DFT results

We ran RPBE//rev-vdW-DF2 on SiH3CH3* → SiH2CH3* + H* on the Si-terminated CoSi2(111) surface with 1.3 iPr-amd/nm² preadsorbed (1.49 nm² cell, iPr-amd: N,N'-diisopropylacetamidinate) (remark: not checked against measurements) and found that its reaction energy (each species adsorbed separately) is 0.22 eV. When the reaction CCHCHCHCHC* → 2 CHCHC* on Si/Ti-terminated C54-TiSi2(131) (axes a < b < c) is calculated with optB88-vdW//rev-vdW-DF2 (remark: not checked against measurements), the reaction energy (each species adsorbed separately) is -0.23 eV. When the reaction H2O* + O* → 2 OH* on Mo(110) precovered with 8.0 O per nm² (1.12 nm² cell) is calculated with r²SCAN+rVV10//rev-vdW-DF2 (remark: not checked against measurements), the reaction energy (each species adsorbed separately) is -0.31 eV. We ran rev-vdW-DF2 on CH3N(CH3)CH2C(CH3)O loss from adsorbed Cu(CH3N(CH3)CH2C(CH3)O) to give Cu* + CH3N(CH3)CH2C(CH3)O* on Al/Cu-terminated η2-CuAl(001) (b < c < a setting) (remark: this method puts whole depositions too far uphill) and found that its reaction energy (each species adsorbed separately) is -0.12 eV. When CH3OH(ads) → CH3(ads) + OH(ads) on Ru(10-15) at an acac precoverage of 1.8 nm⁻² (1.69 nm² cell, acac: acetylacetonate) is calculated with rev-vdW-DF2 (remark: not checked against measurements), the reaction energy (each species adsorbed separately) is -1.02 eV. When the migration of one CH3CH(CH2)CH3 group from surface-bound Al(CH3CH(CH2)CH3)3Br to surface-bound TaBr4 to produce Al(CH3CH(CH2)CH3)2Br* and Ta(CH3CH(CH2)CH3)Br4* on the Al-terminated Al3Ta(110) slab is calculated with optB88-vdW//rev-vdW-DF2 (remark: this method puts whole depositions too far uphill), the reaction energy (each species adsorbed separately) is 0.78 eV. When CH2NH2* → CHNH2* + H* on Si/Ti-terminated Ti5Si3(0001) is calculated with r²SCAN+rVV10//rev-vdW-DF2 (remark: not checked against measurements; run without spin, with rev-vdW-DF2's change with spin added; the program warned about an electronic state), the reaction energy (each species adsorbed separately) is -0.78 eV. When the reaction Si-O + CH3OH → Si-OCH3 + H-O of one molecule with one Si-O bond in H-free a-SiO_xC_y with 9 at.% C (cell composition Si42C10O64) (at one 1.68 Å bond in a bridge with Si–O–Si angle 125°, chosen for an energetically low product, nearest neighbours 3 O and 1 C for the attacked Si and 2 Si for the leaving O) is calculated with r²SCAN on r²SCAN+rVV10 geometries (remark: the same calculation in r2SCAN+rVV10 missed its lab check on reaction energies; the glass is a bond-switching model), the reaction energy (from the free gas and the empty glass, negative if favourable) is -1.44 eV. When CHNCH* dissociation to CHNC* + H* at the (111) surface of platinum is calculated with RPBE//rev-vdW-DF2 (remark: not checked against measurements), the reaction energy (each species adsorbed separately) is 0.30 eV. When the reaction AlHI* → AlI* + H* on Al/Cu-terminated θ-CuAl2(101) is calculated with optB88-vdW//rev-vdW-DF2 (remark: this method puts whole depositions too far uphill), the reaction energy (each species adsorbed separately) is -0.12 eV. When the reaction ZnEt2 → ZnEt* + Et* (dissociative adsorption) on bare Ti(0001) (1.19 nm² cell) is calculated with RPBE//r²SCAN+rVV10 (remark: not checked against measurements; its electronic state is in doubt; r2SCAN+rVV10's magnetism here may be an artefact), the reaction energy (from the separated reactants to the product) is -1.37 eV and the reaction energy (from the separated reactants to the product, at the best site found) is -1.85 eV. We ran optB88-vdW//rev-vdW-DF2 on dissociation of adsorbed SiFN(CH3)2 into SiN(CH3)2* and F* on Si-terminated Mo5Si3(110) (remark: not checked against measurements) and found that its reaction energy (each species adsorbed separately) is 0.26 eV. We ran r²SCAN+rVV10//rev-vdW-DF2 on the reaction SiH3CH3* → SiH2CH3* + H* on Si-terminated tetragonal MoSi2(112) precovered with 3.6 (Cp) per nm² (lateral cell area: 1.65 nm²) (remark: not checked against measurements; the layer rearranges into a higher form than its reference, and a lower one may exist; the search may have missed a lower arrangement of the layer) and found that its reaction energy (each species adsorbed separately) is -0.24 eV. We ran optB88-vdW//rev-vdW-DF2 on the reaction Cu(hfac)(cod)* + O* → Cu(cod)* + CF3C(O)2CHC(CF3)O* on Cu(111) (cod: 1,5-cyclooctadiene, hfac: hexafluoroacetylacetonate) (remark: this method puts whole depositions too far uphill) and found that its reaction energy (each species adsorbed separately) is -0.08 eV. We ran rev-vdW-DF2 on *HCHO → *HCO + *H on CH2CHCH2*-precovered Rh(111), 3.0 CH2CHCH2* nm⁻² (lateral cell area: 1.01 nm²) (remark: not checked against measurements) and found that its reaction energy (each species adsorbed separately) is -0.57 eV. When the reaction HCl* + O* → OH* + Cl* on Ni(111) is calculated with optB88-vdW//rev-vdW-DF2 (remark: not checked against measurements), the reaction energy (each species adsorbed separately) is -1.44 eV. When the Cp-forming step cyclo[CH(SiI2)CHCHCHCH]* → (Cp)* + SiI2* at the Si-terminated ZrSi2(021) surface (c < a < b axis convention) is calculated with RPBE//rev-vdW-DF2 (remark: not checked against measurements), the reaction energy (each species adsorbed separately) is -0.83 eV. When the reaction SiH3Cl* → SiH3* + Cl* on Co/Si-terminated CoSi(100) precovered with 1.3 iPr-amd per nm² (1.56 nm² cell, iPr-amd: N,N'-diisopropylacetamidinate) is calculated with r²SCAN+rVV10//rev-vdW-DF2 (remark: not checked against measurements; it may split as it lands; the slab's lower magnetic state isn't used), the reaction energy (each species adsorbed separately) is -0.27 eV. When the etch step (*Si)2(*SiH)SiH + H(g) → (*Si)2SiH2 + *SiH (H• breaking the Si-Si dimer bond; doped with P; P in place of a subsurface Si, two bonds from the site) on Si(100)(2×1) with two H atoms per dimer (one on each Si) (1.18 nm² slab model) is calculated with HSE06-D3(BJ)//r²SCAN+rVV10 (remark: not checked against measurements; a state is metallic, and so sensitive to the k-mesh; its electronic state is in doubt), the reaction energy (from the separated reactants to the product, at the best site found) is -1.86 eV. We ran HSE06-D3(BJ)//r²SCAN+rVV10 on the reaction Si2H6(g) → Si2H5* + H* (dissociative adsorption; Si2H5 goes to the Ge atom and H to the B atom) at the two atoms of one dimer (bare Ge and bare B) on clean Ge(001)-2x1 (lateral cell area of 2.56 nm²) (remark: not checked against measurements; one fragment hasn't reached its own site; other bonds change too) and found that its reaction energy (from the separated reactants to the product) is -1.02 eV. When the reaction Zn-O + HCl → Zn-Cl + H-O of one molecule with one Zn-O bond in amorphous InGaZnO4 (at one 1.95 Å bond picked as typical, with the attacked Zn bonded to 4 O, and the leaving O to 2 Zn and 2 In at angles of 93°, 93° and 127° to the bond) is calculated with r²SCAN on r²SCAN+rVV10 geometries (remark: the same calculation in r2SCAN+rVV10 missed its lab check on reaction energies; a learned potential made the glass; other bonds change too; the search is unsure in glasses with a metal; the molecule falls apart with no barrier; the attacked bond doesn't fully break), the reaction energy (from the free gas and the empty glass, negative if favourable) is 1.52 eV. When the reaction CCCC* → CCC* + C* on Al/Ru-terminated RuAl(110) is calculated with rev-vdW-DF2 (remark: not checked against measurements), the reaction energy (each species adsorbed separately) is -0.07 eV. We ran RPBE//rev-vdW-DF2 on the elementary step Si2H6* → SiH3SiH2* + H* on the Si-terminated (10-12) surface of TaSi2 at a preadsorbed Si coverage of 11.8 nm⁻² (lateral cell area: 1.53 nm²) (remark: not checked against measurements) and found that its reaction energy (each species adsorbed separately) is -1.30 eV. When the reaction B-O + HCl → B-Cl + H-O of one molecule with one B-O bond in borosilicate glass (Si30B8O72 model, Si:B = 15:4) (for cleavage of one typical 1.36 Å bond between the B under attack (bound to 3 O) and the departing O (bound to 1 B and 1 Si, bond angle 143°)) is calculated with rev-vdW-DF2 on r²SCAN+rVV10 geometries (remark: the same calculation in r2SCAN+rVV10 missed its lab check on reaction energies; the glass is a bond-switching model), the reaction energy (from the free gas and the empty glass, negative if favourable) is 0.67 eV.